Calculated properties

## the gas-phase dissociative ionization e⁻ + B(OH)3 → B(OH)2 + OH⁺ + 2 e⁻
r2SCAN-D4//ωB97X-D3(BJ) results
remark: not checked against measurements
reaction threshold energy from thermochemistry at 0 K: 19.02 eV

## monoclinic (P21/c) HfO2 with Si on 3.12% of the cation sites and Sn on 3.12% of the cation sites, stress-free, one quasi-random Hf30SiSnO64 cell
r2SCAN+rVV10 results
mass density ρ: 9.899 g/cm3
effective IR-active phonon frequency: 345 cm-1

## gas-phase dissociative ionization e⁻ + PH2(OEt) → PH(OEt)⁺ + H + 2 e⁻
PBE0-D3(BJ)//ωB97X-D3(BJ) results
remark: not checked against measurements
reaction threshold energy from thermochemistry at 0 K: 10.97 eV

## diamond-cubic Ge, rhodium at a substitutional site
r²SCAN results
Q_Bader(Rh), q = +1: -0.45 e
Q_Bader(Rh), q = 0: -0.51 e
Q_Bader(Rh), q = -1: -0.56 e